Formula  Symmetry  System  Theory  Remark  Result
Ca3IrO6  R-3  -  r²SCAN  -  Ir–O nearest-neighbor distance 1.93 Å; Ca–O nearest-neighbor distance 2.29 Å
lithium orthogermanate (Li4GeO4)  Cmcm  Ge vacancy, in the growth regime where the defect forms most readily  r²SCAN with HSE06 band edges  further charges may be stable  formation energy (charge +3, Fermi level at VBM) 1.57 eV; formation energy (charge +2, Fermi level at VBM) 1.66 eV; formation energy (charge +1, Fermi level at VBM) 3.29 eV; formation energy (charge 0, Fermi level at VBM) 5.10 eV; formation energy (charge -1, Fermi level at VBM) 7.23 eV; formation energy (charge -2, Fermi level at VBM) 10.63 eV
Si2(CN2)N2  Aea2  Sn dopant on a C site  r²SCAN with HSE06 band edges  further charges may be stable  emission linewidth at 300 K for electron capture by the 0 charge state 0.77 eV
ordered W0.25Mo0.75Se2  P-6m2  Se vacancy, Wyck. 2h, x/a = 1/3, y/b = 2/3, z/c = 0.44, growth limit with the lowest defect E_f  r²SCAN+rVV10 with HSE06 band edges  further charges may be stable  formation energy ΔE_f with the Fermi level at the center of the bandgap 2.06 eV
Co2TaAl  Fm-3m  (110) surface, ending in Co2TaAl over Co2TaAl  r²SCAN  -  surface relaxation Δz of the outer Co atoms (relative to the slab center, outward positive) -0.13 Å; surface relaxation Δz of the outer Ta atoms (relative to the slab center, outward positive) -0.01 Å; surface relaxation Δz of the outer Al atoms (relative to the slab center, outward positive) 0.05 Å
m-zirconium dioxide  -  Sr dopant on a Zr site  PBE0  the host may rearrange around Sr_Zr(+2)  metastable transition level ε(2+/+) measured from the VBM 0.91 eV
InIrO4(11-1) surface  P21/c  outermost layer O, subsurface O and O  r²SCAN  -  WF 6.0 eV
TbAl4  Imma  (011) surface, ending in Tb over Al  r²SCAN  -  WF 2.7 eV